First-principles data

an O vacancy holding one H in amorphous In-Ga-Sn oxide (In:Ga:Sn = 1:1:1), 6 sampled sites that can trap electrons, Fermi level at the conduction band minimum / DD-PBE0 (remark: a learned potential made the glass; not checked against measurements) / fraction of sites for which q = +1 is the stable charge state: 100 %
O vacancy holding one H in amorphous In-La oxide (In:La = 5:1), sample size 5 (sites that can act as electron traps), Fermi level at E_C / DD-PBE0 (remark: a learned potential made the glass; not checked against measurements) / fraction of sites for which q = +1 is the stable charge state: 100 %